Simulation summary

According to OFR2, Ti4CoNi3Si4 (space group Pm) (remark: doubtful: it includes the strain energy of another functional's geometry) has an energy of mixing from TiCoSi and TiNiSi in the Pnma structure of 4.470 meV/atom.